compound & space group & system & theory & energy of formation [eV/atom] & measured \\
\hline
WOSe2 & Cmme & - & r2SCAN+rVV10 & -0.6 & - \\
BaLuPt2 & Pmn21 & - & DFT-r2SCAN & -1.1 & - \\
Hf2Tl2S & P-3m1 & - & DFT-r2SCAN & -0.4 & - \\
wurtzite copper(I) iodide & - & - & r2SCAN+rVV10 & -0.2 & CuI (marshite, F-43m): formation enthalpy -67.8 kJ/mol (298 K) \\
Ga2Pd3Ba & P6/mmm, hexagonal & - & DFT-r2SCAN & -0.8 & - \\
GaAcGe & P63/mmc, hexagonal & - & DFT-r2SCAN & -0.8 & - \\
SmPd4In3 & Im-3m & - & DFT-r2SCAN & -0.6 & - \\
KNaPtH6 & F-43m & - & DFT-r2SCAN & -0.4 & - \\
LaZrOs4 & P63mc & - & DFT-PBE & -0.1 & - \\
ThNBr & P4/nmm & - & r2SCAN+D4 & -2.3 & - \\
Cs2CdO2 & I4/mmm & - & r2SCAN+rVV10 & -1.2 & - \\
TaAg2NaSe4 & I-42m, tetragonal & - & r2SCAN+rVV10 & -0.7 & - \\
Cr2Na6O9 & Fm-3m, cubic & - & DFT-r2SCAN & -2.0 & - \\
platinum monoboride (PtB) & Cmcm, orthorhombic & - & DFT-r2SCAN & 0.1 & - \\
Cu2Sb & P4/nmm & - & DFT-r2SCAN & 0.0 & formation enthalpy -2.75 kcal/mol \\
Rb2CaMgCl6 & I4/m & - & r2SCAN+rVV10 & -2.5 & - \\
Y3AlO6 & Cmc21 & - & DFT-r2SCAN & -3.7 & - \\
GdLiO2 & R-3m, rhombohedral & - & DFT-r2SCAN & -3.0 & - \\
GaPt3Ca2 & R-3m, rhombohedral & - & DFT-r2SCAN & -1.1 & - \\
TlLaThN2 & I4mm & no spin & DFT-r2SCAN & -1.3 & - \\
PtPdSr2 & Fm-3m, cubic & - & DFT-PBE & -0.6 & - \\
B2 ZrRu & Pm-3m & - & r2SCAN+rVV10 & -0.7 & formation enthalpy -150 kJ/mol (calorimetry) \\
CuBa2O2I & C2/m, monoclinic & - & DFT-PBE & -1.8 & - \\
Rb3SbTe4 & R3c, rhombohedral & - & r2SCAN+rVV10 & -0.8 & - \\